| Compound | Symmetry | Theory | Average distance from Ge to its 12 nearest neighbors [Å] | Average distance from Si to its 12 nearest neighbors [Å] |
|---|---|---|---|---|
| Ru$_{10}$SiGe | C2/m, no. 12 | DFT-r2SCAN | 2.717 | 2.704 |